Simulation summary

Calculations on the (110) facet of AlFeHfRh (No. 216) (8.6 Å film) with HSE06 (remark: doubtful: it includes the strain energy of another functional's geometry) yield a surface energy γ of 1.96 J/m².
With PET-OMat-S (machine-learned potential), we obtain for the (110) facet of AuMg2Sn (No. 123) (9.2 Å film) a surface energy γ of 0.58 J/m².